Simulation summary

SnZnF6 in #149 | LDA | energy of formation: -2.53 eV/atom